With LDA, we obtain for Mg$_{3}$FeF$_{8}$ in Cmmm, orthorhombic a largest atomic spin magnetic moment of 3.528 Bohr magnetons.
With LDA, we obtain for CuAl2-type Zr$_{2}$Ni ([100] axis strained uniaxially by -3%) a density of states within about 0.2 eV of the Fermi energy of 1.082 states/eV per atom.
With PBE, we obtain for PbPdO$_{2}$ in Imma, orthorhombic a largest O–ligand distance in the first coordination shell of 2.061 angstrom.
Calculations on Li$_{2}$MnFeO$_{4}$ in I-4m2, tetragonal with PBE yield a net magnetic moment μ of 1.00 Bohr magnetons per atom.
Calculations on MgZn$_{2}$O$_{3}$ in Imm2, orthorhombic ([001] axis strained uniaxially by +2.4%) with rigid-ion Morse (force field) yield a total energy per atom referenced to zero strain of 0.917 meV atom⁻¹ and a uniaxial stress (tension positive) of 1.124 GPa.
Calculations on CaMnTe$_{2}$ in C2/m, monoclinic with HSE03 yield a calculated band gap of 1.88 eV.
Calculations on CdBeTiPb$_{2}$ in P4/nmm, tetragonal with WC (remark: doubtful) yield a density of states within about 0.2 eV of the Fermi energy of 0.781 states/eV per atom.
Calculations on ordered In$_{0.75}$Ga$_{0.25}$Se in I-42m, tetragonal with r2SCAN (remark: doubtful: it includes the strain energy of another functional's geometry) yield a ΔH$_{f}$ of -0.56 eV per atom.
With PBEsol, we obtain for epsilon1-Cu$_{3}$Ge in Pmmn, orthorhombic a density of states within about 0.2 eV of the Fermi energy of 0.276 states/eV per atom.
With SevenNet-0 (machine-learned potential), we obtain for scheelite-type RbTcO$_{4}$ a ΔH$_{f}$ of -1.74 eV per atom.
With PBEsol, we obtain for ZrPtSi in P4$_{2}$22, tetragonal ([100] axis strained uniaxially by -0.5%) a density of states within about 0.4 eV of the Fermi energy of 0.690 states/eV per atom, a total energy per atom referenced to zero strain of 0.122 meV atom⁻¹ and a uniaxial stress (tension positive) of -0.393 GPa.
With SevenNet-l3i5 (machine-learned potential), we obtain for Ni$_{2}$AuCuSn$_{4}$ in P2/m, monoclinic a Voigt–Reuss–Hill shear modulus of 22.69 GPa and an E$_{VRH}$ of 62.72 GPa.
Calculations on MoN in P6$_{3}$mc, hexagonal with PBEsol (remark: doubtful) yield a density of states within about 0.2 eV of the Fermi energy of 0.711 states/eV per atom and a mean Fermi speed of 3.770 10⁵ m/s.
Calculations on W$_{2}$MoSi$_{6}$ in C222, orthorhombic ([100] axis strained uniaxially by +1.6%) with PET-OMAD-S (machine-learned potential) yield a mean atomic volume of 13.4 Å³ per atom.
With r2SCAN0, we obtain for ordered Sc$_{0.75}$Al$_{0.25}$N in Cmmm, orthorhombic a calculated smallest direct gap of 2.312 eV.
With PBEsol+D3, we obtain for GaBNP in P-6m2, hexagonal (remark: doubtful: the gap is so narrow that the bands may be crossed or inverted) a calculated smallest direct gap of 0.371 eV.